Task: estimate the r²SCAN+U+rVV10 result for Mn2RhI6 (C2/m).
Answer: electron effective mass me* along the b direction 3.6 m0, electron effective mass me* at 16° from the (001) normal 4.4 m0 and electron effective mass in a direction tilted 16 degrees from the a axis 17 m0

Q: What does r²SCAN+rVV10 give for C13H13ClN2O3 (P2_1)?
A: The electron effective mass me* along the b direction is 2.2 m0 and the effective electron mass in the a direction is 4.0 m0.

Task: estimate the r2SCAN meta-GGA result for ZnAlON (Pca2_1).
Answer: electron effective mass along [001] 0.27 m0, effective electron mass in the a direction 0.27 m0 and electron effective mass me* along the b direction 0.34 m0

Q: What does r²SCAN+U give for CsNi(SeO4)2 (R-3)?
A: The mn* parallel to the (001) plane is 5.8 m0.